First-principles data

## Ni2TiSn (space group Fm-3m)
r2SCAN, harmonic results
r2SCAN frequency of the lowest optical mode at Γ (negative values denote imaginary frequencies): 114 cm^-1
highest Γ-point phonon frequency without LO-TO splitting (r2SCAN): 221 cm^-1
r2SCAN minimum phonon frequency ω_min over cell-doubling modes (< 0 if imaginary): -20 cm^-1
largest imaginary phonon frequency (r2SCAN, given as negative, 0 if none): -20 cm^-1
r²SCAN maximum phonon frequency ω_max: 251 cm^-1

## In1 Te3 Y1(11-20) surface (space group R3m)
r2SCAN+rVV10 results
surface energy per unit area: 0.61 J/m2

## Hg3 Ho2 Pb3(112) surface (space group Pmmm)
the study of adsorption in HSE06+D4 (starting from r2SCAN's structures) results
ΔE_H* (HSE06+D4): -0.08 eV

## Sc4 Y1 Zr1 (space group Amm2)
r²SCAN results
remark: the magnetic order is undecided
maximum local magnetic moment: 0.29 μB
spontaneous magnetization: 0.00 T
abs(P(E_F)): 0.00 %
energy by which FM order is favored over the best competing order: -1 meV per magnetic atom

## Ag1 Ca2 Cu1(001) surface (space group Amm2)
RPA, on RPBE's structures results
remark: relaxed again to a volume 9% larger than its try's
adsorption energy of CO in the random phase approximation: -0.47 eV

## Ag2 Ge1 Hg1 S3 Se1 (space group Pc)
HSE06 results
computed E_g^dir: 1.35 eV
computed electronic band gap E_g with SOC included: 1.34 eV

## Li2SrRh (space group Pmmn)
r²SCAN results
total magnetic moment per atom: 0.00 Bohr magnetons per atom

## AgPS (space group Pbcn)
HSE06 results
computed E_g^dir: 1.76 eV
computed electronic band gap E_g with SOC included: 1.75 eV